SiGe (F4̄3m, no. 216), germanium recoil atom, 144-atom simulation box at 0 K, 4 bonded Si neighbours, impulse along [-0.08 -1 -0.75] at 33° to the direction towards one of them, Ge atom 3.9 Å forward along the recoil axis and 0.6 Å off it / r²SCAN molecular dynamics (remark: not checked against measurements) / stored energy E_stored of the relaxed displacement damage from a primary knock-on atom of 17.2 eV 3.00 eV
α-quartz SiO₂, nearest-neighbor C_O–Sn_Si pair, charge -1, spin 1/2, about C1 symmetry, nucleus: O with 2 Si at 1.59 to 1.62 Å, 2.76 Å from the atom with the most spin / r²SCAN on HSE06 geometries (remark: in a test radical the isotropic part was over 25% off the all-electron value) / a_iso(¹⁷O) -4.78 MHz / axial component of the ¹⁷O hyperfine tensor, (A∥ − A_iso)/2 -1.50 MHz
amorphous InGaZnO₄, O atom (bonded to 1 In, 1 Ga and 1 Zn; 2.92 Å from the defect) at an O vacancy holding one H (charge -1; as H on metal; the missing O was bonded to 2 In and 1 Zn; nearest metals In at 1.9 Å, Zn at 2.2 Å, In at 2.2 Å, Ga at 3.3 Å and Ga at 3.6 Å) / r2SCAN (remark: not checked against measurements; a learned potential made the glass; it may ionize in a larger cell; metals trap two of the electrons, and in HSE06 such forms are almost never as stable as charge +1; includes a lasting rearrangement of the glass; without the cell's charged background, about 0.2 eV higher per unit of positive charge; with the core hole its sign may differ) / initial-state O 1s binding energy relative to the average for oxygen in the defect-free film -0.32 eV / change in the atom's initial-state O 1s binding energy on introducing the defect 0.17 eV
initially bare monoclinic ZrO2(-111), after adsorbing 0.8 HCl per nm², 1.33 nm² cell / r²SCAN+rVV10 (remark: from a provisional projection) / mean ICOHP of the intact O–Zr back bonds before modification, for surface O bonded to 1 H of the added atoms -6.47 eV / average O-Zr back-bond ICOHP after surface modification (unbroken bonds, surface O with 1 added H) -3.90 eV
gaseous Pt(NH2NH)(CH3)3 / ωB97X-D3(BJ) / molecular dipole moment 2.94 D
wurtzite AlN (P63mc), interstitial Si / DD-RSH-CAM (remark: a lower state may be missing; this method missed its lab check) / lower limit of the stable charge states -2 e
RuAl (Pm3̄m, no. 221), copper diffusion by exchange with a vacancy, occupying the Al lattice site, associated with a missing Al atom / r2SCAN (remark: a structure wasn't relaxed in its final electronic state) / Q_Bader(Cu), lowest-energy state 0.03 e / magnetic moment of Cu in the lowest-energy state 0.01 μB / ground-state relaxation volume -2.6 Å³ / d_min(Cu-Ru) in the lowest-energy configuration 2.55 Å / d_min(Cu-Al) in the lowest-energy configuration 2.90 Å
diamond cubic Si, nearest-neighbor Zn_Si–V_Si pair, charge -2, spin 1, about C3v symmetry, nucleus: Zn with 3 Si at 2.38 Å, part of the defect, 3.58 Å from the atom with the most spin / HSE06 (remark: the isotropic part lacks core polarization) / zinc-67 hyperfine interaction along the principal axis of weakest coupling -5.96 MHz / ⁶⁷Zn principal hyperfine coupling constant (intermediate in magnitude) -5.96 MHz / ⁶⁷Zn principal hyperfine coupling constant (largest in magnitude) -7.53 MHz
monoclinic (P21/c) HfO2 with Yb on 18.8% of the cation sites and compensating vacancies on 4.69% of the O sites, stress-free, one quasi-random Hf26Yb6O61 cell / r²SCAN+rVV10 (remark: not checked against measurements) / smallest of the three pseudocubic lattice parameters 5.157 Å / bpc (apc ≤ bpc ≤ cpc) 5.188 Å / longest pseudocubic lattice constant 5.301 Å
a-In–Ga–Zn–O with cation ratio In:Ga:Zn = 3:1:2, Ga atom (bonded to 4 O at 1.82 to 1.87 Å) (the lower in coupling of 2 such), defect-free quenched configuration #5 / LAK on r²SCAN geometries (remark: such values missed their lab check; a learned potential made the glass) / NQCC C_Q for Ga-71 -9.4 MHz
body-centred cubic molybdenum (100) surface carrying one nitrogen adatom per surface cell, A = 159 Å² per surface cell / LAK + Boltzmann transport (remark: the same calculation in r2SCAN missed its lab check; the bare face reconstructs in this cell) / complement of the specularity parameter, 1 - p (0 for specular scattering) 0.737 / (ρ − ρ_bulk)·d per surface of a thick film 9.90 μΩ cm nm / diffuse surface scattering cross section per defect 16.4 Å² / excess ρ·t over the clean surface for a normalized defect density of 1 nm⁻² 2.21 μΩ cm nm
amorphous Ga-Zn-O with Ga:Zn = 5:1, Ga atom (neighbours O at 1.87 and 1.87 Å; H at 1.68 Å; nearest metal Ga at 2.93 Å; 1.6 Å from the defect) with the most spin in its sphere at an O vacancy holding one H (charge 0; as H on metal; the missing O was bonded to 3 Ga; nearest metals Ga at 1.6 Å, Ga at 1.8 Å, Ga at 2.3 Å, Ga at 3.4 Å and Ga at 3.5 Å) / HSE06 on r²SCAN geometries (remark: a learned potential made the glass; this form is never the stable one in HSE06) / s-orbital spin population in the atom's PAW sphere 0.206 electrons / np↑ − np↓ within the atomic PAW sphere 0.133 electrons / d-projected spin population within the atomic PAW sphere 0.003 electrons
the reaction AlHCl* → AlH* + Cl* on Al-terminated Al3Ti(110) / rev-vdW-DF2 (remark: this method missed its lab check) / energy barrier for the surface reaction from the adsorbed initial state 0.30 eV
hydroxylated anatase-phase TiO₂ (001), terminal OH site density 4.7 per nm², reaction O-H* + InMe3 → O-InMe2* + CH4 (first ligand exchange), surface supercell of 1.28 nm² / ωB97M-V//r²SCAN+rVV10 (remark: not checked against measurements) / adsorption energy before reaction (negative if bound) -0.96 eV / energy of the separated products relative to the separated reactants, at the best site found -2.27 eV
Ag (Fm3̄m, no. 225), single-crystalline, (001) top surface, in-plane current with I ⟂ [110], specularity parameter p = 0 at all surfaces / r²SCAN + a Boltzmann size-effect model / thin-film resistivity at 295 K and 5 nm thickness 6.68 μΩ cm / thin-film resistivity at 295 K and 10 nm thickness 4.60 μΩ cm / thin-film resistivity at 295 K and 20 nm thickness 3.36 μΩ cm
a-In–Ga–Zn–O with cation ratio In:Ga:Zn = 3:1:1, Zn atom (with a share of the trapped electrons; neighbours O at 1.95, 1.99 and 2.11 Å; nearest metal Ga at 2.34 Å; 3.88 Å from the defect) at interstitial H (charge -1; as a hydroxyl; nearest metals Zn at 2.3 Å, Zn at 2.4 Å, Ga at 2.5 Å, Ga at 2.6 Å and In at 2.6 Å) / r2SCAN (remark: a learned potential made the glass; it may ionize in a larger cell; metals trap two of the electrons, and in HSE06 such forms are almost never as stable as charge +1) / change in s-orbital occupation in the atomic sphere relative to the same atom in the defect-free structure 0.07
isolated slab with 6 metal-atom layers built from bulk P42/nmc Hf₀.₅Zr₀.₅O₂ in the (110) orientation, indices based on a 3.6 × 3.6 × 5.2 Å unit cell, layered Hf/Zr ordering, 4 adsorbed H₂O per face, 26 Å² surface cell / r²SCAN+rVV10 (remark: not checked against measurements; some molecules are loosely bound and turn easily; sensitive to the arrangement of H) / magnitude of the vacuum-level offset between the two faces 0.01 eV / shift in bulk-based ionization potential from the bare-slab value (averaged over both surfaces) -1.47 eV
loss of CO from PtCl₂(CO) to give PtCl₂ in the gas phase / CCSD(T)//ωB97X-D3(BJ) (remark: not checked against measurements) / ΔE_diss(0 K) 1.57 eV
Al in place of one Rh atom 0.8 Å below the Si-terminated MnP-type RhSi(011) surface, axes b < a < c / BEEF-vdW on rescaled rev-vdW-DF2 geometries (remark: the same calculation in rev-vdW-DF2 missed its lab check on pure metals) / substitutional formation energy E_form (Al supplied by solid aluminum, Rh removed to solid rhodium) 1.19 eV / seg. energy (ref. like site at depth 3.3 Å, negative favors this site) -0.29 eV
amorphous HfO₂ with 6.7 OH/nm², benzoic acid adsorbed, supercell area of 1.19 nm² / HSE06-D3(BJ)//r²SCAN+rVV10 (remark: not checked against measurements; one patch of a glass that a learned potential made) / molecular E_ads, negative for exothermic adsorption -1.84 eV
amorphous In-Zn oxide (In:Zn = 1:3), O atom (neighbours Zn at 1.89 Å (which has 4 O), Zn at 1.90 Å (4 O), Zn at 1.93 Å (4 O)), defect-free, quenched sample 3, 1 eV broadening, energy scale calibrated to ZnO's measured peak / r²SCAN with half a core hole (remark: not checked against measurements; a learned potential made the glass) / absolute height of the 1st of 3 peaks in the oxygen K-edge absorption spectrum 1.20 Mb / cross section at the 2nd of 3 maxima in the O K-edge NEXAFS 0.57 Mb / σ_abs at the 3rd of 3 O K-edge peaks 0.48 Mb
dangling-bond center Ga2Al≡As• near the interface between Al₂O₃ and an As-terminated GaAs(001) substrate, 1.0 Å into the GaAs from interface 2, the lower As-terminated (001) face of GaAs against Al2O3, total charge 0, reaction: As-H → bare As + H in a nearby bond / r2SCAN (remark: one path at one site in one model; the bonds that change differ from those named; the products have a lower arrangement; only H's modes are counted; not checked against measurements) / ZPE correction to the forward barrier (H) -0.091 eV / change in forward barrier height due to zero-point energy, deuterated -0.065 eV / zero-point energy correction to the reverse barrier for hydrogen -0.076 eV / zero-point vibrational energy correction to the reverse activation barrier, deuterium isotope -0.054 eV / zero-point energy contribution to ΔE of reaction, with hydrogen -0.016 eV / reaction ZPE change, products minus reactants, with D -0.011 eV
otherwise H-saturated 4H-SiC(0001), reaction CH3* → CH2* + H* (decomposition of an adsorbed fragment; the group's H moves to a surface Si atom that is two bonds from its site) at two neighbouring top atoms (Si-CH3 and bare Si), surface supercell of 0.98 nm² / r²SCAN+rVV10 / transition-state interatomic distance of the H–Si bond made in the reaction 1.69 Å / R(C-H) in the transition-state geometry, bond broken 1.65 Å / νi(TS), lower bound 1453 cm⁻¹
one N atom replacing one O atom in amorphous In-Ga oxide (In:Ga atomic ratio 2:1), at an O site originally bonded to Ga at 1.85 Å, In at 2.17 Å, In at 2.18 Å, Ga at 2.23 Å, Fermi level at the conduction band minimum, against ½N2 and ½O2 / HSE06 (relaxed in HSE06) (remark: a learned potential made the glass; not checked against measurements, and a related check on crystals missed; one site in one model) / E_form, charge state +1 5.21 eV / E_form, charge state 0 4.71 eV / E_form, charge state -1 3.91 eV
a Si vacancy near the interface of SiO2 on Si(001) (model 3), 0.6 Å into the Si from interface 2, at a site bonded to 2 O + 2 Si / HSE06 (remark: one site in one model) / net spin moment of the cell at charge +1 1 μB / minimum O-Si distance across the vacancy (q = +1) 1.63 Å / Hirshfeld spin population of the most spin-polarized atom, Si, charge state +1 0.55 μB
amorphous In-Ga-O with In:Ga = 3:1, In atom (bonded to 6 O at 2.12 to 2.31 Å), defect-free quenched configuration #1 / HSE06 on r²SCAN geometries (remark: such values missed their lab check, which had only other elements; a learned potential made the glass) / C_Q(¹¹⁵In) -104 MHz
a-In–Ga–Zn–O with cation ratio In:Ga:Zn = 1:3:2, O atom (bonded to 2 In and 1 Ga; 3.00 Å from the defect) at interstitial H (charge -1; as a hydroxyl; nearest metals Zn at 2.6 Å, Ga at 2.6 Å, Ga at 2.7 Å, In at 3.3 Å and In at 3.3 Å) / LAK on r²SCAN geometries (remark: such values missed their lab check; a learned potential made the glass; metals trap two of the electrons, and in HSE06 such forms are almost never as stable as charge +1) / oxygen-17 quadrupolar coupling C_Q 4.87 MHz
the gas-phase dissociative electron attachment e⁻ + CrO2F2 → CrOF2 + O⁻ / PBE0-D3(BJ)//ωB97X-D3(BJ) (remark: not checked against measurements; the double hybrid and the other functionals disagree) / thermodynamic threshold energy at 0 K 2.22 eV
SnO₂:Sb (P42/mnm, 2.08% of Sn sites, [Sb] = 5.7×10²⁰ cm⁻³), non-SOC calculation, ordered array of neutral impurities, host at its undoped r2SCAN lattice constants / r2SCAN (remark: the same calculation in HSE06 missed its lab check) / calculated dopant-induced band-gap change ΔEg between host-derived band edges -0.077 eV
amorphous Y2O3, one H2O molecule, at one cell's lowest site, centred 2.41 Å from the nearest atom of the undisturbed glass, closest contact H to O 1.55 Å / r²SCAN+rVV10 (remark: not checked against measurements; a learned potential made the glass; for the intact gas, which may also react with the glass) / binding energy of the dissolved species in the host (free gas as zero, negative if bound) -1.11 eV / change in zero-point energy on dissolution 0.11 eV
bcc Mo(110) / 3 atomic planes of Ta-terminated rock-salt TaN(111) / fcc Cu(111) junction, stacking sequence from the bottom, 10:9:12 surface-cell match, coherency strain at most 3.8%, relative azimuthal rotation of close-packed rows between neighbours 0° then 29° / LAK + Landauer transport (remark: the same calculation in r2SCAN missed its lab check on sharp joins of pure metals; an idealized interface) / RA 2.26 fΩ m² / average reflection probability R for electrons incident from the lower Mo side 71.4 % / electron reflection coefficient R (mean), top Cu side incidence 71.5 % / specific Landauer conductance (per unit area) 0.3158 ×10¹⁵ S/m²
gas-phase reaction GeMe4 → GeMe3 + Me / a collision-limit estimate on PBE0-D3(BJ) (remark: not checked against measurements) / upper-bound log10 k(p→∞) at 200 °C, with k in s⁻¹ -17.2 / upper-bound log10 k(p→∞) at 300 °C, with k in s⁻¹ -10.9 / upper-bound log10 k(p→∞) at 400 °C, with k in s⁻¹ -6.5